First-principles data

At the DFT (r2SCAN) level, CoPt2Al6 (Immm) shows a formation energy of -0.7 eV per atom.
At the DFT (PBEsol) level, Nd2NiIn (Cmcm) shows a volume per atom of 25 Å³/atom.
At the r2SCAN+rVV10 level, ThAc2 (I4/mmm, No. 139) shows a formation energy of 0.1 eV per atom.
At the DFT (r2SCAN) level, Li3Ge (Fm-3m, No. 225) shows a compression modulus of 35 GPa.